DFT results

| compound | system | theory | remark | O 1s binding energy shift without final-state effects, relative to the O average in the defect-free film [eV] | ΔEB(O 1s, initial state) with respect to the same site in the defect-free cell [eV] |
|---|---|---|---|---|---|
| a-InGaZnO₄ obtained at a quenching rate of 3 K ps⁻¹ | O atom (bonded to 3 In and 1 Ga; 3.01 Å from the defect) at an O vacancy (charge +2; the missing O was bonded to 1 Ga and 2 Zn; nearest metals Ga at 2.0 Å, Zn at 2.1 Å, Zn at 2.7 Å, Ga at 3.1 Å and Ga at 3.1 Å) | DFT (r2SCAN) | not checked against measurements; a learned potential made the glass; the structure isn't a minimum in HSE06; includes a lasting rearrangement of the glass; without the cell's charged background, about 0.2 eV higher per unit of positive charge; with the core hole its sign may differ | 0.23 | -0.20 |